DFT results

Compound; Case; Method; Magnetic moment per atom [μB/atom]
tetrataenite (FeNi); (110) face, 7.0 Å film; PBE; 1.71